Calculated properties

| Compound | Space group | Theory | Result | measured |
|---|---|---|---|---|
| VKOF₃ | No. 36 | r2SCAN+rVV10 | net spin moment 0.00 μ_B/atom | - |
| BeSO₄ | No. 152 | G₀W₀@r2SCAN, before the exciton | computed QP gap Eg (G₀W₀, no e–h interaction) 10.92 eV | - |
| La2ZnAs4 | I-4m2 | DFT (r2SCAN) | net spin moment 0.00 μ_B/atom | - |
| orthorhombic Fe₃B | No. 62 | DFT (PBE) | maximum local magnetic moment 2.23 μ_B; net magnetization 1.80 T; absolute spin polarisation at the Fermi level 22 %; FM stabilisation energy against the most favourable competing order 134 meV per magnetic atom | Fe3B (phase not stated): saturation magnetisation = 1.6 T (spontaneous magnetisation, approximate) |